Crystal	Case	Theory	Remark	Result
Si substituting for Al at the Σ3 (112)[1-10] symmetric tilt grain boundary in CsCl-type RuAl	1.15 solute atoms per nm²	r²SCAN	the solute's site lies off the boundary plane	shortest silicon-ruthenium distance 2.50 Å; shortest silicon-aluminum distance 2.95 Å; Bader-analysis charge state of the silicon solute (negative = electrons gained) 0.58 e; GB expansion along the plane normal, referenced to the clean GB -0.01 Å
Si at the (10-13)[1-210] symmetric tilt grain boundary in hcp Ru	substituting for Ru, 1.5 solute atoms per nm²	r²SCAN	-	shortest silicon-ruthenium distance 2.45 Å; Bader-analysis charge state of the silicon solute (negative = electrons gained) 0.38 e; GB expansion along the plane normal, referenced to the clean GB -0.02 Å